Computed values

An O atom (bonded to 2 Ga and 1 Zn; 3.60 Å from the defect) at an O vacancy (charge 0; the missing O was bonded to 1 Ga and 2 Zn; nearest metals Zn at 1.7 Å, Ga at 1.9 Å, Zn at 2.5 Å, Zn at 3.3 Å and Ga at 3.8 Å) in amorphous InGaZnO4 of low density (5.53 g/cm³) was studied in LAK on r2SCAN geometries (remark: such values missed their lab check; a learned potential made the glass; it may ionize in a larger cell), where its C_Q (e²qQ/h) of ¹⁷O equals 4.71 MHz.